Computed values

When a Mg_Zr-C_O pair in monoclinic ZrO2 in P21/c (charge -1, spin 1/2, on the O site with 3 Zr at a mean 2.09 Å, about C1 symmetry, nucleus: Zr with 6 O at 2.10 to 2.29 Å and 1 C at 2.38 Å, 2.38 Å from the atom with the most spin) is calculated with DFT-HSE06 (remark: this charge is never the stable one), the quadrupolar coupling constant of ⁹¹Zr is -47.3 MHz, the nuclear quadrupole coupling asymmetry η is 0.44, the Voronoi atomic spin population ρ is 0.087 electrons, the s-projected spin magnetization within the atom's PAW sphere is 0.013 electrons, the N_p↑ − N_p↓ in the atom's PAW sphere is 0.004 electrons and the d contribution to the site's PAW-sphere spin magnetisation is 0.055 electrons.

When a H_i-Y_Hf pair in ordered Hf0.5Zr0.5O2 in Pc (polar orthorhombic phase, Hf and Zr in alternate (001) planes, charge -1, spin 1/2, about C1 symmetry, nucleus: Zr with 7 O at 2.10 to 2.30 Å and 1 H at 2.57 Å, with the most spin) is calculated with DFT-HSE06 (remark: not checked against measurements; this charge is never the stable one), the quadrupolar coupling constant of ⁹¹Zr is 32.1 MHz and the nuclear quadrupole coupling asymmetry η is 0.45.